r2SCAN meta-GGA predicts that RuSi (space group Pm-3m) (in hydrostatic tension) (remark: not checked against measurements; in r2SCAN an instability sets in before the peak) has a first-peak true stress of the perfect crystal under hydrostatic tensile loading of 41.4 GPa, an average linear strain (engineering) at peak stress of 14 % and a ratio of theoretical strength to triaxial modulus 3B of 0.050.